{"formula": "ordered GeS0.2Se0.2Te0.6", "sg": "Cm", "case": "-2% biaxial strain parallel to (001)", "xc": "HSE06", "maximum first-shell bond length around tellurium [Å]": 3.210, "ε_⊥ (normal to the (001) plane) [%]": 1.709}
{"formula": "Al2As3B", "sg": "Imm2", "case": "+0.5% biaxial strain parallel to (100)", "xc": "PBEsol+D3", "mean atomic volume [Å^3/atom]": 19.4}
{"formula": "Sr2RuN2", "sg": "I4/mmm", "xc": "LDA", "remark": "doubtful: it includes the strain energy of another functional's geometry", "formation energy per atom [eV/atom]": -0.64}
{"formula": "AgB2CuSe4", "sg": "P-1", "xc": "PET-OMat-S (machine-learned potential)", "Θ_D (elastic) [K]": 214.2}